First-principles data

GGA-PBEsol predicts that N solutes at the symmetric Σ11 (113)[1-10] tilt boundary in fcc Ir (areal solute density 1.17 atoms/nm²) (remark: the same calculation in r2SCAN missed its lab check) has a minimum segregation energy over all sites, relative to the most stable bulk Ir site (negative if bound) of -0.61 eV.
GGA-PBEsol predicts that the Ta adatom on Al-terminated D022 Al3Ta(001) (ideal cut, lowest-energy termination) (remark: not checked against measurements; its lowest form is Ta on Al's site plus Al adatom; this ideal face wouldn't be stable in equilibrium) has an effective formation energy, measured from the perfectly stoichiometric bulk crystal at 300 °C of 1.13 eV.
HSE06+rVV10 on r2SCAN+rVV10 geometries gives one Li atom on free-standing monolayer h-BN with a four-atom hole (one B and its three neighbours) (where it lands, in a periodic sheet of 68 atoms) a highest occupied eigenvalue aligned to the electrostatic vacuum potential on the atom's side of -3.06 eV and an E_LUMO vs. vacuum level on the side with the atom of -2.11 eV.
RPBE//rev-vdW-DF2 gives CH2CH2OH(a) → CHCH2OH(a) + H(a) on the Ru(0001) facet an activation barrier relative to the adsorbed reactant of 0.38 eV.
scalar-relativistic Hartree-Fock gives an isolated neutral P–Ti atom pair (collision: head-on, energy: CM frame, electronic state: lowest found) (remark: not checked against measurements) a closest-approach distance at 3 eV of 1.800 Å, a closest-approach distance at 10 eV of 1.498 Å, a closest-approach distance at 30 eV of 1.218 Å, a closest-approach distance at 100 eV of 0.939 Å, a closest-approach distance at 300 eV of 0.692 Å and a closest-approach distance at 1000 eV of 0.4479 Å.
LAK on r2SCAN geometries gives an O atom (bonded to 1 In, 1 Ga and 1 Zn; 3.89 Å from the defect) at interstitial H (charge -1; as H on metal; nearest metals Zn at 1.6 Å, Zn at 1.8 Å, In at 2.7 Å, In at 2.7 Å and Zn at 3.2 Å) in amorphous InGaZnO4 (a-InGaZnO4) (remark: such values missed their lab check; a learned potential made the glass; usually not the lowest form at this charge; includes a lasting rearrangement of the glass) a ¹⁷O QCC (C_Q) of 3.21 MHz.
DFT-LDA predicts that AlN (wurtzite), Zr content 6.25% of cation sites, compensating cation vacancies 2.08% of cation sites ((0001) film, equibiaxial strain -3%, one SQS realization, cell contents Al44Zr3N48) (remark: not checked against measurements) has an a of 3.040 Å and a cell length c of 5.030 Å.
RPBE//rev-vdW-DF2 gives Rh(111) with adsorbed cyclo-CH2CH2CH2CHCH (remark: the same calculation in rev-vdW-DF2 missed its lab check) an adsorption energy (negative values indicate binding) of -0.16 eV and a formation energy relative to CH4(g) and H2(g) of 5.21 eV.
optB88-vdW//rev-vdW-DF2 gives the NH(a) → H(a) + N(a) dissociation step on the Co/Si-terminated CoSi2(110) facet (remark: not checked against measurements) a ΔEr (each adsorbed species calculated separately) of 0.88 eV.
DD-RSH-CAM gives Ca substituting for Si in 4H-SiC (lattice site of multiplicity 2 and Wyckoff letter a, bonded to 4 C, bond lengths averaging 1.88 Å) a Ca–C nearest-neighbour bond length for charge -2 of 2.23 Å and an off-center displacement of Ca (charge state -2) of 0.08 Å.
GGA-PBEsol gives the band of the antisymmetric N-H stretch of NH2 bonded to Hf and Si (mixed with the N-H stretch of weakly hydrogen-bonded NH bonded to two Si; one mode per cell) at the reacting site after the step N-H* + Hf(NEtMe)4 → N-Hf(NEtMe)3* + HNEtMe on β-Si3N4(0001) with 6.0 NH2/nm² and 6.0 NH/nm² (in-plane cell area of 1.5 nm²) (remark: the product may have lower forms) an average interatomic distance in the bonds that stretch of 1.027 Å.
optB88-vdW//r2SCAN+rVV10 gives the reaction [C4H10O3P]* + Ru(tmm)(CO)3 → [C4H10O3P]Ru(tmm)(CO)2* + CO (Ru(tmm)(CO)3 = tricarbonyl(trimethylenemethane)ruthenium) at a full inhibitor layer of butylphosphonic acid (bound by BuPO3H2 + OH* → PC4H10O3* + H2O; 3.4 per nm²), less one molecule per cell, on amorphous SiO2 with 4.1 OH per nm² (1.45 nm² cell) (remark: not checked against measurements; an unconfirmed saddle; one patch of a glass that a learned potential made; the slab has a lower form) an ETS relative to the separated reactants of 0.69 eV and an Ea from the adsorbed state of 1.64 eV.